Calculated properties

Formula & Symmetry & Functional & θ$_{D}$ from the mean sound velocity [K] \\
\hline
Sr$_{2}$PdAl$_{2}$Ga & P$\bar{6}$m2 & PET-OMat-S (machine-learned potential) & 253.2 \\
Sr$_{2}$Hf$_{3}$O$_{8}$ & C2/m & SevenNet-l3i5 (machine-learned potential) & 349.0 \\
Pb2SbAsO4I2 & Amm2 & MACE-MPA-0+D3(BJ) (machine-learned potential) & 151.6 \\
Mg$_{2}$PbSiAs$_{4}$ & I$\bar{4}$ & DFT (PBEsol) & 243.7 \\
ordered Sb$_{2}$Te$_{0.5}$Se$_{2.5}$ & Cm & DFT-LDA & 232.2 \\
AlTlSb$_{2}$ & I$\bar{4}$2d & hybrid DFT (HSE06) & 214.0 \\
MgZn$_{5}$Se$_{6}$ & P3m1 & DFT (PBEsol) & 260.0 \\
La10PN & P2/m & DFT (PBEsol) & 162.3 \\